DFT results

When BeO (P63mc) is measured, the band gap is 10.4 eV.
Q: What does r2SCANh give for β-BeO?
A: The calculated maximum bandgap in the neighbourhood of the Fermi energy is 9.015 eV and the calculated ε(lowest unoccupied) − ε(highest occupied) is 9.015 eV.

Task: estimate the PBEsol result for the (010) surface of ordered In0.6Al0.4P0.2Sb0.8 (Cm) (thickness t = 8.8 Å).
Answer: calculated smallest direct gap 0.906 eV